Calculated properties

crystal, symmetry, functional, result
CrNi14Ga, P4/mmm, DFT-r2SCAN, magnetization 0.35 T; Fermi-level spin polarization -70 %
NbS3-I, P-1, r²SCAN+rVV10, compression modulus 47 GPa
FeCoRuAl, F-43m, DFT-r2SCAN, wavelength of the reflectance dip 440 nm; reflectance at the dip minimum 56 %
Pb2YTaO6, C2/m, DFT-r2SCAN, minimum Ta–O interatomic distance 1.98 Å; minimum Y–O interatomic distance 2.25 Å; minimum Pb–O interatomic distance 2.55 Å
KInSiSe3, P-1, r²SCAN+rVV10, energy above the convex hull 90 meV atom⁻¹; E_coh 3.54 eV per atom; density 4.00 g/cm3
Cu2PtS4, Imma, DFT-r2SCAN, Im ε_inter at ħω = 0.5 eV 29; Im ε_inter at ħω = 0.75 eV 20; Im ε_inter at ħω = 1 eV 15; Im ε_inter at ħω = 1.25 eV 12; Im ε_inter at ħω = 1.5 eV 8.6; Im ε_inter at ħω = 2 eV 14
rock-salt MnTe, Fm-3m, r²SCAN+rVV10, minimum Mn–Te interatomic distance 2.90 Å
CuIn5Te8, C2, r²SCAN+rVV10 shifted to the HSE06 gap, static refractive index n(0) 3.08; high-frequency dielectric constant ε∞ 9.50; refractive index at a wavelength of 589 nm 3.85; birefringence in the long-wavelength limit 0.073; refractive-index anisotropy at 589 nm 0.080; threshold energy for direct absorption of 1 per micrometer 1.53 eV